crystal, case, theory, remark, energy of the highest point on the proposed path relative to the adsorbed reactant [eV]
elementary step H2* → 2H* on Ir(111) with an I precoverage of 5.8 × 10¹⁴ atoms/cm², A = 1.03 nm², rev-vdW-DF2, "this method missed its lab check on clean surfaces' barriers; an adsorbed state may be short-lived; only a state on top of the layer, and a chemisorbed one may have been missed; no saddle, as the path falls straight to the products; the top lies below the separated reactants or products", -0.04